At the PBEsol+D3(BJ) level, SnTeSe [P3m1, trigonal] shows an electronic DOS in a window of about ±0.4 eV centered on the Fermi energy of 0.348 states/eV per atom.